Computed values

Compound, Space group, System, Functional, Calculated minimum direct band gap [eV]
InClBr2, C2, "sheet, 1 layer", r2SCAN+D3(BJ), 3.862